HfCl4 adsorbed on a full inhibitor layer of HCOOH (bound by HCOOH + OH* → CHO2* + H2O; 4.1 per nm²), less one molecule per cell, on amorphous SiO2 with 4.1 OH per nm² (1.45 nm² cell) was studied in ωB97M-V//r2SCAN+rVV10 (remark: not checked against measurements; one patch of a glass that a learned potential made; the slab has a lower form), where its adsorption energy of the intact molecule, negative when bound equals -1.25 eV.

the Σ67 (337)[1-10] symmetric tilt grain boundary in diamond-cubic Si was studied in HSE06 (remark: not checked against measurements; a lower structure may exist; may depend on the cell's size), where its GB energy equals 0.610 J/m².

Within ωB97M-V/SMD//B3LYP-D4, the H₃PO₄-facilitated splitting of the Si–N linkage of Si(NHSiH₃)F₂-NHSiH₃ (a molecular model of silicon nitride) by water in aqueous media (3 further explicit waters, etchant at 1 mol/L, associative path) (remark: this method missed its lab check) is found to have a free energy of the pre-reaction complex with respect to the isolated reactants at 25 °C of 29.1 kJ mol⁻¹, a Gibbs free energy change at 25 °C from the separated reactants to transition state 1 (Si-O bond-forming step) of 33.6 kJ mol⁻¹, a ΔG(INT1, adduct) at 25 °C relative to separated reactants of 29.5 kJ mol⁻¹, a ΔG(separated reactants → TS2) at 25 °C with 2 H transfers in TS2 of 32.2 kJ mol⁻¹, a relative Gibbs energy of the adduct INT2 (25 °C, separated reactants as zero) of 0.1 kJ mol⁻¹ and a Gibbs free energy of TS3 (H transfer) relative to the separated reactants at 25 °C of 39.4 kJ mol⁻¹.

Within r2SCAN, an O atom (bonded to 2 In and 1 Zn; 2.80 Å from the defect) at an O vacancy holding one H (charge -1; as H on metal; the missing O was bonded to 1 In, 1 Ga and 2 Zn; nearest metals Ga at 1.9 Å, Zn at 2.4 Å, Zn at 2.5 Å, In at 2.9 Å and Ga at 3.4 Å) in InGaZnO₄ quenched into the amorphous state at 270 K ps⁻¹ (remark: such values missed their lab check; a learned potential made the glass; it may ionize in a larger cell; metals trap two of the electrons, and in HSE06 such forms are almost never as stable as charge +1) is found to have a ¹⁷O C_Q of 5.48 MHz and an asymmetry ηQ of the quadrupole coupling tensor of 0.33.

(Y, Al) co-substituted perovskite CaTiO₃ (2 Y on Ca sites and 2 Al on Ti sites per 8 formula units) (one quasi-random cell, stress-free, space group P1, pseudocubic axes a ≤ b ≤ c) was studied in PBEsol (remark: not checked against measurements), where its length of lattice vector a equals 3.767 angstrom, its b lattice parameter equals 3.785 angstrom, its lattice parameter c equals 3.786 angstrom and its Vf.u. equals 53.97 Å^3.

the P21/c monoclinic phase of ZrO₂ with Pb dopants at 3.12% of cation sites and charge-neutralizing O vacancies at 1.56% of sites (stress-free, one quasi-random Zr31PbO63 cell) was studied in LDA (remark: not checked against measurements), where its theoretical bandgap (counting any defect levels) equals 2.84 eV.

Within binary-encounter-Bethe (BEB) theory on Hartree-Fock orbitals with an ωB97M-V threshold, gaseous MnCl(CO)2 (name: dicarbonylchloromanganese) (remark: not checked against measurements; Hartree-Fock's electronic state may differ from DFT's) is found to have a total cross section for ionization by electron impact at 8 eV of 0.0558 Å², a total cross section for ionization by electron impact at 10 eV of 0.284 Å², a total cross section for ionization by electron impact at 12 eV of 0.593 Å², a total cross section for ionization by electron impact at 15 eV of 1.68 Å², a total cross section for ionization by electron impact at 20 eV of 3.55 Å² and a total cross section for ionization by electron impact at 30 eV of 6.90 Å².

Within PBE0-D3(BJ)//ωB97X-D3(BJ), gaseous MoOF⁻ (triplet, anion of: fluorooxomolybdenum) (remark: the singlet is spin-contaminated, so the true gap is probably about twice this) is found to have a singlet–triplet electronic energy gap (ES − ET) of 0.28 eV.

The reaction Ru(EtCp)2 → C14H17Ru* + H* (by C-H scission; Ru(EtCp)2 = bis(ethylcyclopentadienyl)ruthenium) at a full inhibitor layer of methanethiol (bound by MeSH → CH3S* + ½ H2; 6.3 per nm²), less one molecule per cell, on bare Ru(0001) slab (1.57 nm² cell, gas at 10 Pa) was studied in transition-state theory on r2SCAN+rVV10 (remark: not checked against measurements; assumes that the H is carried off; with estimated vibrations), where its log10 of the net turnover frequency in s⁻¹ at 150 °C, neglecting competing reactions equals -5.1, its log10 of the net turnover frequency in s⁻¹ at 250 °C, neglecting competing reactions equals -4.5 and its log10 of the net turnover frequency in s⁻¹ at 350 °C, neglecting competing reactions equals -4.0.

Within RPBE//rev-vdW-DF2, the reaction chain-C6* → 2 CCC* on Al/Ir-terminated IrAl(110) (chain-C6: a chain of bare carbon atoms) (remark: not checked against measurements) is found to have a reaction energy with each species adsorbed separately of 0.71 eV.

CoSi(100), Co/Si-terminated: cyclo[CH(SiH₃)CHCHCHCH]* → cyclo[CH(SiH₂)CHCHCHCH]* + H* was studied in RPBE//rev-vdW-DF2 (remark: the barrier may be too low, as DFT didn't follow the whole path; it probably has a faster way to split), where its Ea from the adsorbed reactant equals 0.17 eV and its transition-state energy referenced to the vapour-phase reactant equals -0.56 eV.

δ-tantalum nitride (r2SCAN structure) was studied in r2SCAN with spin–orbit coupling + Boltzmann transport with a constant mean free path (remark: not checked against measurements; the lattice has imaginary phonons at 295 K in one or more functionals), where its transverse orbital magnetoresistance Δρ/ρ at Bλ = 100 T nm (averaged over three axes) equals 1.3 %, its transverse orbital magnetoresistance Δρ/ρ at Bλ = 1000 T nm (averaged over three axes) equals 25 %, its orbital LMR at B × MFP = 100 T nm (mean of three axes) equals 0.22 % and its orbital LMR at B × MFP = 1000 T nm (mean of three axes) equals 5.3 %.

The reaction B2H6 → B2H6* (in which its B-H bond parts) on non-crystalline Al₂O₃ with 7.2 surface OH groups per square nanometer (1.11 nm² cell) was studied in ωB97M-V//r2SCAN+rVV10 (remark: r2SCAN+rVV10 missed its lab check on barriers; one patch of a glass that a learned potential made; the slab has a lower form), where its transition-state level, with the zero of energy at the separated reactants equals -0.02 eV.

*CHCHC(O)CHCHC + *O → *CCHCHC(O)CHC + *OH on Mo(110) was studied in r2SCAN+rVV10//rev-vdW-DF2 (remark: not checked against measurements), where its reaction energy with each species adsorbed separately equals 0.89 eV.

Within r2SCAN with semicore states, an O atom (bonded to 2 In and 1 Zn at 1.92 to 2.17 Å) in amorphous In-Ga-Zn oxide (In:Ga:Zn = 3:1:1) (defect-free, quenched sample 1) (remark: such values missed their lab check; a learned potential made the glass; the sign means little, as η is near 1) is found to have a ¹⁷O C_Q of -2.63 MHz.

Within r2SCAN+rVV10, a supported Ag_2 cluster on a graphene sheet (lowest form found, unreacted with the surface) (remark: this method missed its lab check) is found to have a binding energy per atom relative to isolated adatoms (positive = bound) of 0.89 eV, a binding energy of one atom to the rest of the adsorbed cluster, relative to an isolated adatom (positive if bound) of 1.78 eV, an E/atom above the bulk metal of 2.01 eV and a cluster binding energy per atom with respect to atoms in vacuum (> 0 if bound) of 1.16 eV.